{"formula": "bare Ru(0001) compared with AlN(0001) (0.75 ML NH₂ and 0.25 ML NH₃ on the top-layer Al sites)", "case": "initial uptake of tricarbonyl(trimethylenemethane)ruthenium after the inhibitor butylphosphonic acid (100 Pa; a full layer wherever it stays), 10 Pa precursor partial pressure", "xc": "transition-state theory on rev-vdW-DF2//r²SCAN+rVV10 (no better than guessing on published processes)", "remark": "this method missed its lab check on sticking probabilities; first steps on ideal surfaces, not a film's selectivity; this approach missed its lab check on selectivity; uptake on AlN may be too low; uptake on Ru(0001) is rough", "orders of magnitude by which uptake on Ru(0001) is faster than on AlN at 150 °C": -50.8, "orders of magnitude by which uptake on Ru(0001) is faster than on AlN at 250 °C": -41.3}